Compound & Space group & Case & Theory & Result \\
\hline
In5AlP5Sb & Pmm2 & +2% uniaxial strain along [100], other dimensions held & MACE-MPA-0 (machine-learned potential) & E_strained − E_unstrained 3.512 meV per atom; uniaxial stress σ (positive in tension) 2.064 GPa \\
ScCo2C & P6222, hexagonal & - & rMS-RPBEl & DOS within ~0.4 eV of EF 0.825 states/eV per atom \\
CrTi2NbN4 & Cm, monoclinic & magnetic ordering: UUD & HSE06 & magnetization M 0.11 μB/atom \\
Ca2Ir3As4 & P4mm, tetragonal & constrained to the Ca2Co3As4 lattice & LDA & calculated band-gap energy 0.00 eV \\